compound  space group  system  functional  remark  semi-local DFT ionization potential (IP) [eV]  χ (semilocal DFT) [eV]
triclinic Ag4Nb5MoO15F5(100) surface  P1  -  r2SCAN+rVV10  -  8.38  6.69
Li10Ca4CdSi5S20  I222  (100) surface  r2SCAN+rVV10  a learned potential puts a cut that couldn't be used 0.23 J/m² lower; the crystal distorts in a learned potential  6.78  4.77
monoclinic Hg(HF2)F·H2O(001) surface  P21/m  -  r2SCAN+rVV10  -  9.16  6.26
rhombohedral Ba3V2O8 (barium orthovanadate)  R-3m  (0001) facet  r2SCAN  -  4.76  0.57